DFT results

According to r²SCAN, Zr₃TaCr₈ (R3m) has a theoretical density of 8.18 g/cm^3.